Simulation summary

An O atom (bonded to 1 In, 1 Ga and 1 Zn at 1.86 to 2.21 Å) in low-density a-InGaZnO4 (ρ = 4.75 g/cm³) (quenched, defect-free, sample ID 6) was studied in HSE06 on r²SCAN geometries (remark: such values missed their lab check; a learned potential made the glass), where its ¹⁷O quadrupole coupling constant (C_Q) equals 3.95 MHz.